Calculated properties

According to HSE06, Al3Cu2Ru (space group P-3m1) has a D(E) averaged from about 0.2 eV below to about 0.2 eV above E_F of 0.252 states/eV per atom.

According to HSE06, V2CSn MAX phase (space group P63/mmc) has a D(E) averaged from about 0.2 eV below to about 0.2 eV above E_F of 0.382 states/eV per atom.

According to PBEsol, ZnGa3Ge4 (space group Imm2) has a D(E) averaged from about 0.2 eV below to about 0.2 eV above E_F of 0.386 states/eV per atom.

At the PBEsol level, InZn3LaSr (space group P3m1) shows a D(E) averaged from about 0.2 eV below to about 0.2 eV above E_F of 0.750 states/eV per atom, a shear modulus (VRH average) of 24.13 GPa, a polycrystalline Young's modulus (Hill) of 61.44 GPa, an elastic constant C11 of 100.1 GPa, an elastic constant C12 of 29.88 GPa and an elastic constant C13 of 28.06 GPa.